Simulation summary

## Mo2Co3Ni3 (P4mm)
SevenNet-0 (machine-learned potential) results
remark: without LO-TO splitting
top optical phonon: 252 cm⁻¹

## barium calcium titanium oxide (BaCaTi2O6) (#225)
optB88-vdW results
remark: doubtful
hole mass (harmonic mean over directions): 1.145 m_e